{"compound": "Hf3Ir2In3", "space_group": "P-62m", "method": "r2SCAN meta-GGA", "density [g/cm³]": 13.37, "energy above competing phases [meV/atom]": -54, "cohesive energy [eV/atom]": 5.79, "states at Fermi level [per eV per atom]": 0.29}
{"compound": "TaW5", "space_group": "Cmmm, No. 65", "method": "revTPSS", "density [g/cm³]": 19.12, "states at Fermi level [per eV per atom]": 0.37}
{"compound": "hcp Mg", "space_group": "P63/mmc", "system": "(0001) surface", "expt.": "Mg (P63/mmc): mean surface energy 0.79 J/m²", "method": "r2SCAN meta-GGA", "surface energy [J/m2]": 0.6}
{"compound": "Nb7Zn6", "space_group": "R-3m, No. 166", "system": "(10-11) slab", "method": "r2SCAN meta-GGA", "surface energy [J/m2]": 2.2}
{"compound": "Mg2ZnAs2", "space_group": "P3m1, No. 156", "method": "HSE06 hybrid DFT", "calculated least direct gap [eV]": 1.32, "calculated band gap with spin-orbit coupling [eV]": 1.02, "density [g/cm³]": 4.35, "energy above competing phases [meV/atom]": 7}
{"compound": "Ti3CO", "space_group": "C2/c, No. 15", "system": "(110) slab", "method": "the study of adsorption in HSE06 (starting from r2SCAN's structures)", "adsorption energy of H by HSE06 [eV]": -1.49}
{"compound": "HP-caesium pentaborate", "method": "HSE06 hybrid DFT", "calculated least direct gap [eV]": 7.61, "density [g/cm³]": 3.17, "energy above competing phases [meV/atom]": 14}
{"compound": "ordered Cd0.5Zn0.5GeAs2", "space_group": "I-4, No. 82", "system": "(121) slab", "method": "r2SCAN+rVV10", "surface energy [J/m2]": 0.8}
{"compound": "LaCoSb2", "space_group": "P4/nmm, No. 129", "method": "r2SCAN meta-GGA", "volume [Å³/atom]": 25}
{"compound": "Sc11Ga20VO48", "space_group": "F222, No. 22", "method": "r2SCAN meta-GGA", "remark": "the magnetic order is undecided", "largest atomic moment [μB]": 1.70, "magnetisation [T]": 0.03, "lead of parallel spins over the best other order [meV per magnetic atom]": 0.0}
{"compound": "NdNi6Ge4", "space_group": "P-6m2, No. 187", "method": "DFT-LDA", "formation energy [eV/atom]": -0.5}
{"compound": "Mg6GaGe2", "space_group": "P-62m, No. 189", "system": "(11-21) slab", "method": "r2SCAN meta-GGA", "surface energy [J/m2]": 0.8}